DFT results

transition-state theory on ωB97M-V//r2SCAN+rVV10 run on hydroxylated α-cristobalite SiO2(101) with 4.9 single silanols per nm², reaction O-VO(OiPr)2* + H2O → O-VO(OH)(OiPr)* + iPrOH (co-reactant's ligand exchange; following O-H* + VO(OiPr)3 → O-VO(OiPr)2* + iPrOH; the grafted V is bonded to one O of the surface), 1.63 nm² cell (remark: r2SCAN+rVV10 missed its lab check on barriers; the products lie above the transition state; the reference surface relaxed to a lower form) finished: log10 of the rate coefficient in s⁻¹ for crossing the barrier out of the adsorbed state at 300 °C = 5.3, log10 of the rate coefficient in s⁻¹ for crossing the barrier out of the adsorbed state at 400 °C = 6.2